Formula	Symmetry	Case	Functional	Remark	Result
MgCa3O4	Pmmm	Au_Mg center, 1 in every 4 substituted	hybrid DFT (HSE06)	doubtful	calculated largest gap near EF 1.820 eV
Ga2Al4P3As3	Pmm2	Ge substituting for Ga (next to 2 As and 2 P), 1 in 4	hybrid DFT (HSE06)	-	calculated largest gap near EF 1.434 eV; calculated E_gap (HOMO-LUMO) 0.000 eV